* ordered AlSe0.5S0.5 (Pmn21): PBE+D3(BJ) (remark: doubtful: it includes the strain energy of another functional's geometry) ΔE_f -0.7 eV atom⁻¹
* Zr5WN6 (C2/m): DFT-PBE (remark: doubtful: it includes the strain energy of another functional's geometry) ΔE_f -1.4 eV atom⁻¹
* GaAl5Sb6 (P3m1): DFT-r2SCAN (remark: doubtful: it includes the strain energy of another functional's geometry) ΔE_f -0.3 eV atom⁻¹
* NiCu2 (Fm-3m): DFT-PBEsol ΔE_f 0.5 eV atom⁻¹
* ZnSnPAs (Pmm2): DFT-PBE ΔE_f -0.2 eV atom⁻¹
* NbGe2 (I4/mmm), started as MoSi2 type: SCAN (remark: doubtful: it includes the strain energy of another functional's geometry) ΔE_f -0.3 eV atom⁻¹; vs experiment: NbGe2 (P6222): formation enthalpy = -0.301 eV/atom (298 K)
* ordered Ge0.875Sn0.125 (P3m1): revPBE (remark: doubtful: it includes the strain energy of another functional's geometry) ΔE_f 0.1 eV atom⁻¹
* HfTiCr2N4 (P2/m): SevenNet-l3i5 (machine-learned potential) ΔE_f -1.0 eV atom⁻¹
* ordered AlP0.5As0.5 (Cm): PBE+D4 (remark: doubtful: it includes the strain energy of another functional's geometry) ΔE_f -0.5 eV atom⁻¹
* ordered PbS0.25Se0.75 (Imma): DFT-r2SCAN ΔE_f -0.7 eV atom⁻¹
* ordered Hf0.5Ti0.5Se2 (P-3m1): PBE+D3(BJ) ΔE_f -1.2 eV atom⁻¹
* NiCu2Zn (P4/mmm): DFT-r2SCAN ΔE_f -0.1 eV atom⁻¹
* chromium niobate (CrNbO4) (Cmmm): DFT-PBEsol ΔE_f -2.4 eV atom⁻¹
* ZrGa8 (I4/mmm): DFT (LDA) (remark: doubtful: it includes the strain energy of another functional's geometry) ΔE_f -0.1 eV atom⁻¹
* V2NbCN2 (Pm): LAK (remark: doubtful: it includes the strain energy of another functional's geometry) ΔE_f -0.8 eV atom⁻¹
* TlGaAs2 (P4/mmm): PET-OMat-S (machine-learned potential) ΔE_f 0.3 eV atom⁻¹